{"compound": "a free-standing (001) film of 3 cation layers cut from brookite (Pbca) TiO2", "system": "indexed on a 9.2 × 5.4 × 5.1 Å cell, bare", "method": "r2SCAN+rVV10", "remark": "not checked against measurements; it may have no barrier to the lower form; these methods wrongly put other TiO2 phases below rutile; only metastable", "energy relative to bulk rutile (P42/mnm) [meV per cation]": 761.9}